First-principles data

Task: estimate the r²SCAN result for orthorhombic Sr2CaGa2Ge2 (strontium calcium gallium germanide) (Immm, orthorhombic).
Answer: C44 19.7 GPa, C55 32.3 GPa and C66 37.2 GPa